With r2SCAN, we obtain for Ni2GaSi3 in P-4m2 a ρ of 5.64 g cm⁻³, a decomposition energy (negative if stable) of -19 meV atom⁻¹, an E_coh per atom of 4.73 eV per atom and a density of states at the Fermi energy of 0.17 per eV per atom. With r2SCAN+rVV10, we obtain for CsAu3Ga4 in P4/mmm a magnetic moment of 0.0 Bohr magnetons per atom. Calculations on Fe₂As in P4/nmm with r2SCAN yield a ΔEf of 0.0 eV per atom. Calculations on PbScAlS₄ in C2/m with r2SCAN yield an atomic volume of 25 A^3/atom. Calculations on PS in P21/c with r2SCAN+rVV10 yield a ΔEf of -0.2 eV per atom. In experiments on P4S4 (phase not stated), the formation enthalpy is -170.5 kJ/mol (298 K). Calculations on Mo3Ge2Si4 in P4/nmm with r2SCAN yield an atomic volume of 15 A^3/atom. With r2SCAN+rVV10, we obtain for GdCuHg₆Cd₈Te₈Se₈ in Pm a ρ of 6.59 g cm⁻³, a decomposition energy (negative if stable) of 88 meV atom⁻¹ and an E_coh per atom of 2.52 eV per atom. Calculations on Na₃Er₄CuPd₂₄O₃₂ in Imm2 with HSE06 (remark: 4f levels left out) yield a computed energy band gap of 0.5 eV. With HSE06, we obtain for pure-silica chabazite (SiO₂) a computed energy band gap of 7.5 eV. When SiO2 (phase not stated) is measured, the band gap is 9.0 eV (300 K). With r2SCAN+U, we obtain for a neutral vacant O site in Ag₈Ru₈O₂₇ in P-4m2 a vacancy-induced change in total magnetic moment of 2.09 μ_B. Calculations on the Cs₂NaGaF₆ (111) surface in Fm-3m with r2SCAN yield a surface energy σ of 0.4 J/m^2. Calculations on PbSc₂ZrS₆ in C2/m with DD-r2SCANH with spin-orbit coupling yield a computed energy band gap of 2.5 eV. Calculations on the (111) surface of Cs2RbYH6 in Fm-3m with r2SCAN (remark: perhaps lowered by a distortion) yield a surface energy σ of 0.2 J/m^2. Calculations on Ti₃Pt₂CuInSn₂ in Imm2 with HSE06 yield a computed smallest direct band-gap energy Eg,dir of 0.85 eV and a computed band gap with SOC of 0.66 eV. Calculations on LiLa₃Ta₂O₈F₄ in C2/c with r2SCAN yield a ΔEf of -3.7 eV per atom. With r2SCAN, we obtain for Mg₃HgO₂F₄ in C2/m an atomic volume of 15 A^3/atom. With r2SCAN, we obtain for Mg₂Cd₁₄TeS₁₅ in P4/mmm a magnetic moment of 0.0 Bohr magnetons per atom. With r2SCAN, we obtain for the LaDyAl₂O₆ (111) surface in Pmn2₁ a surface energy σ of 1.7 J/m^2. Calculations on CaHf₂B₆ in P6/mmm with r2SCAN yield a ρ of 8.05 g cm⁻³, a decomposition energy (negative if stable) of 40 meV atom⁻¹, an E_coh per atom of 6.57 eV per atom and a density of states at the Fermi energy of 0.19 per eV per atom. Calculations on the CaNiSb₂ (110) surface in I-42d (spin-unpolarized) with r2SCAN+rVV10 yield a surface energy σ of 0.1 J/m^2. Calculations on TlSc₂InTe₄ in R-3m with HSE06 yield a computed energy band gap of 0.0 eV. With HSE06, we obtain for AgCu₂VTe₄ in P-42m a computed smallest direct band-gap energy Eg,dir of 1.31 eV. With r2SCAN, we obtain for Ca₂LaMg₂Ge₂O₈(AsO₄) in Ibca a G-modulus of 69 GPa and a Young's modulus of 176 GPa. Calculations on Fe₅NiAl₄ in R3m with r2SCAN yield a magnetic moment of 0.0 Bohr magnetons per atom.